Compound, Space group, Case, Theory, Interatomic distance of the most elongated Ga-As neighbor pair at 12.5% strain in tension [Å], Interatomic distance of the most elongated Ga-As neighbor pair at 15% strain in tension [Å], Interatomic distance of the most elongated Ga-As neighbor pair at 17.5% strain in tension [Å], Interatomic distance of the most elongated Ga-As neighbor pair at 20% strain in tension [Å], Interatomic distance of the most elongated Ga-As neighbor pair at 22.5% strain in tension [Å], Interatomic distance of the most elongated Ga-As neighbor pair at 25% strain in tension [Å]
cubic GaAs, F-43m, "stretched along [100] with all other stress components relaxed to a constant 2 GPa hydrostatic tension, stress and strain in excess of their hydrostatic values", DFT (r2SCAN), 2.548, 2.567, 2.587, 2.608, 2.629, 2.651